Simulation summary

r2SCAN with HSE06 band edges gives a Sr self-interstitial in Sr2GeO4 (Fddd, no. 70) (remark: further charges may be stable) a unpaired electrons (charge +2) of 0.00 and a unpaired electrons (charge +1) of 1. r2SCAN+rVV10 predicts that a (101)-oriented GeAsTe2 surface (Pmmm, no. 47) (top layer 2 Te, then GeAs and, on the other side, top layer GeAs, then 2 Te) has a mean surface energy of 0.24 J/m² and a mean tensile surface stress averaged over directions of 0.9 N/m. r2SCAN meta-GGA predicts that a (001)-oriented NiBi2 surface (C2/m, no. 12) (top layer Bi, then Bi and Ni) has an outer atoms move out from slab middle (Bi) of -0.11 Å. r2SCAN with HSE06 band edges gives Ba-site Fe in rhombohedral BaTiO3 (remark: further charges may be stable) a transition level above valence band (+2/+1) of 1.35 eV, a transition level below conduction band (+2/+1) of 2.61 eV, a transition level above valence band (+1/0) of 2.42 eV and a transition level below conduction band (+1/0) of 1.54 eV. r2SCAN meta-GGA gives a vacancy–Mg defect pair (Vac_O–Mg_Zr) in m-ZrO2 a transition level above valence band (0/-1) of 3.54 eV and a transition level above valence band (-1/-2) of 4.16 eV. r2SCAN meta-GGA gives Pd at infinite dilution in Co2B (I4/mcm, no. 140) (remark: it replaces Co; with a chemical potential of 0.0 eV for the replaced atom) a heat of solution from its element of 0.99 eV. r2SCAN meta-GGA gives the (110) face of spodumene (LiAlSi2O6) (top layer O, then AlO) a surface energy of 0.89 J/m². r2SCAN+rVV10 with HSE06 band edges predicts that a Sb vacancy defect in Ba2MgBiSb (Cmc2_1, no. 36) (at the chemical potential limit most favorable to the defect) (remark: further charges may be stable) has a formation energy with Fermi level in mid gap of 1.26 eV.